Simulation summary

With DFT (LDA), we obtain for a (001) film of CaSn2Te3 (about 13 Å thick ({110} on the underlying cubic axes), with Se for the outermost Te) an ionization energy of 5.4 eV.
With PET-OMat-S+D3(BJ) (machine-learned potential), we obtain for a Te-on-Se substitution in stannite Ag2CdSnSe4 (1 in 20) an energy of substitution of 0.3 eV.
Calculations on the (10-11) face of Co3Ni2 intermetallic [R-3m] (6.3 Å film) with DFT (r2SCAN) yield a magnetic moment per atom of 1.4 μ_B/atom.
With DFT (r2SCAN), we obtain for Al substituting for Co in YbCo2 [Fd-3m] (1 in 16) (remark: 4f moments left out) an electronic density of states near the Fermi level (within about 0.4 eV) of 0.758 states/eV per atom, a spin polarization near EF of -69.14 %, a M_tot per cell of 18.89 Bohr magnetons and a largest on-site spin moment of 1.593 Bohr magnetons.
With DFT-PBEsol, we obtain for a neutral K vacancy (13-fold site) in K5AgO2Cl2 [Cmmm] (30-atom cell) a M_tot per cell of 1 Bohr magnetons and a largest on-site spin moment of 0.139 Bohr magnetons.
Calculations on Sn2PtSe6 (tin platinum selenide) [C2/m] with mBEEF yield a calculated band gap Eg of 0.9 eV.
Calculations on Rb2PdN2O4Cl2 [Cmce] with DFT-PBEsol yield a calculated min. direct gap of 1.754 eV.
Calculations on a neutral Ta vacancy (next to 6 Ir, 5 Si, 2 Ta and 2 Zr) in ZrTa3Ir4Si4 (zirconium tantalum iridium silicide) [Pm] (24-atom cell) with DFT-PBEsol yield an electronic density of states near the Fermi level (within about 0.4 eV) of 0.514 states/eV per atom.
Calculations on MgLaYAg intermetallic [P4mm] with vdW-DF-C09 (remark: doubtful: it includes the strain energy of another functional's geometry) yield a ΔHf of -0.2 eV per atom.
With hybrid DFT (HSE06), we obtain for Fe3Co5Pt intermetallic [Imm2] a calculated band gap Eg of 0.0 eV.
Calculations on the (110) face of SrLaCoH6 (strontium lanthanum cobalt hydride) [F-43m] (5.1 Å film) with DFT (LDA) yield a magnetic moment per atom of 0.0 μ_B/atom.
Calculations on a neutral Ag vacancy (next to 6 Ag and 6 In) in Ag5In4 intermetallic [P-1] (36-atom cell) with DFT (LDA) yield an electronic density of states near the Fermi level (within about 0.4 eV) of 0.342 states/eV per atom.
With vdW-DF-cx, we obtain for Cu substituting for Rh in NbRhCo2 [P4/mmm] (1 in 8) (remark: doubtful: the cells may differ in a second way, such as a distortion that only some of them made, so their differences needn't come from the stated change) an electronic density of states near the Fermi level (within about 0.4 eV) of 0.949 states/eV per atom.
Calculations on a neutral Pd vacancy in La2PdSi3 (lanthanum palladium silicide) [Fmmm] (24-atom cell, from the pure elements) with DFT (r2SCAN) yield a defect formation energy of 2.3 eV.
With rev-vdW-DF2, we obtain for a neutral S vacancy (site 1 of 4) in SnPtS4 (tin platinum sulfide) [P-3m1] (36-atom cell, from the pure elements) a defect formation energy of 1.6 eV.
With DFT-PBEsol, we obtain for a (0001) film of VSn2 (about 7 Å thick) an electronic density of states near the Fermi level (within about 0.2 eV) of 1.164 states/eV per atom, a spin polarization near EF of 38.28 % and a largest on-site spin moment of 2.159 Bohr magnetons.